Simulation summary

| crystal | symmetry | system | theory | d$_{min}$(C-Ru) [Å] |
|---|---|---|---|---|
| ruthenium metal | P6$_3$/mmc | substitutional-interstitial Al-C pair (Al on the Ru site), supercell of 96 sites, pair distance 4.51 Å, 1 shared host neighbour, C with 6 neighbouring Ru | r²SCAN | 1.97 |